Computed values

HSE06 predicts that CdBeSe2 [I-42d] has a total magnetic moment per atom of 0.0 μB per atom. r2SCAN+rVV10 predicts that Li2SnS3 [C2/c] has a total magnetic moment per atom of 0.0 μB per atom. r2SCAN+rVV10 gives GaAlP2 [P-4m2] a total magnetic moment per atom of 0.0 μB per atom. r2SCAN+U predicts that Pt4V2O9 [C2/c] has a total magnetic moment per atom of 0.0 μB per atom.